First-principles data

## Bi2Mg2S4BrCl (Cm)
B3LYP+SOC results
softest optical mode frequency at q = 0 (negative if unstable): 34.55 cm⁻¹

## h-boron nitride, +2.4% biaxial strain in (0001), no Poisson relaxation
r2SCAN+rVV10 results
mean nearest-neighbour distance: 1.479 Å
shortest N–neighbor distance in the first coordination shell: 1.479 Å
first-shell N bond distance (max.): 1.479 Å